DFT results

Formula	Space group	Theory	Workfunction [eV]
orthorhombic Hf3Se(131) surface	Cmcm	r²SCAN	3.8
monoclinic Zr2Ti3Ge4(11-3) surface	P2_1/c	r²SCAN	3.9